Ca7MgZr8(BO3)16 (R-3), spin-unpolarized by PBE0 -> computed band gap 7.07 eV
BiCd2O2(AsO4) (Cmc21) by G0W0 with spin-orbit coupling -> computed band gap 4.21 eV